DFT results

GeBi3SbTe7 in No. 156 by rVV10 → heat of formation -0.18 eV per atom
SbNbO4 in No. 52 by GGA-PBEsol (remark: doubtful: it includes the strain energy of another functional's geometry) → heat of formation -2.08 eV per atom
Ru3MoZr2Si3 in No. 38 by revTPSS (remark: doubtful: it includes the strain energy of another functional's geometry) → heat of formation -0.82 eV per atom
AuLa4LiO8 in No. 65 by PBE+D3(BJ) (remark: doubtful: it includes the strain energy of another functional's geometry) → heat of formation -2.66 eV per atom
ZrHf3S8 in No. 111 by SevenNet-0 (machine-learned potential) → heat of formation -1.39 eV per atom
Hf2SSe2Te in Cm by DFT-LDA (remark: doubtful: it includes the strain energy of another functional's geometry) → heat of formation -1.28 eV per atom
Ge2O3 in No. 14 by r²SCAN → heat of formation -1.48 eV per atom
SnGe7C4 in No. 156 by GGA-PBEsol → heat of formation 0.61 eV per atom
InLiCs2Cl6 in No. 166 by r²SCAN → heat of formation -1.95 eV per atom
Ti3ZrS8 in No. 21 by r²SCAN → heat of formation -1.42 eV per atom
Mn6O in No. 162 by WC → heat of formation -0.25 eV per atom
MgCd2ZnO4 in P3m1 by r²SCAN → heat of formation -1.68 eV per atom
FeGeSi in No. 69 by GGA-PBEsol → heat of formation -0.26 eV per atom
BaAl2HfO6 in P4/mmm by r²SCAN → heat of formation -3.19 eV per atom
TaN in P63/mmc by rev-vdW-DF2 → heat of formation -1.25 eV per atom; vs experimental value: TaN (phase not stated): formation enthalpy -252.3 kJ/mol (298 K)
Mo4S7Se in P3m1 by MACE-MPA-0+D3(BJ) (machine-learned potential) → heat of formation -0.95 eV per atom
Al4CuIr in No. 65 by PET-OMat-S (machine-learned potential) → heat of formation -0.35 eV per atom
SiSn in No. 221 by RPBE (remark: doubtful: it includes the strain energy of another functional's geometry) → heat of formation 0.52 eV per atom
Ga2Se2Te in No. 166 by DFT-LDA (remark: doubtful: it includes the strain energy of another functional's geometry) → heat of formation -0.29 eV per atom
Al2In2NAs3 in No. 6 by DFT-LDA → heat of formation -0.34 eV per atom
MoV2O6 in No. 14 by PBE+U → heat of formation -2.34 eV per atom
TiZrCa2O6 in No. 38 by WC (remark: doubtful: it relaxed to a cell whose proportions differ from the given one's by over 8%) → heat of formation -3.34 eV per atom
Ga5In2As2Sb5 in No. 8 by GGA-PBE (remark: doubtful: it includes the strain energy of another functional's geometry) → heat of formation -0.16 eV per atom
Ge2Mn2O5 in P-3m1 by rev-vdW-DF2 → heat of formation -1.33 eV per atom
LiPSe2 in No. 9 by PET-MAD-S 1.6 (machine-learned potential) → heat of formation -0.59 eV per atom
Pt4GeSi3 in Pm by DFT-LDA → heat of formation -0.66 eV per atom
MgSiNSb in P3m1 by revPBE → heat of formation -0.32 eV per atom
GaAlNAs in R3m by rev-vdW-DF2 → heat of formation -0.14 eV per atom
Zn6S5Te in No. 156 by GGA-PBE → heat of formation -0.72 eV per atom
MnFePtCo5 in Pmmm by LAK (remark: doubtful: it includes the strain energy of another functional's geometry) → heat of formation -0.13 eV per atom
GaIn2N3 in No. 44 by SevenNet-0 (machine-learned potential) → heat of formation -0.10 eV per atom
GaInNAs in No. 25 by optB88-vdW (remark: doubtful: it includes the strain energy of another functional's geometry) → heat of formation -0.01 eV per atom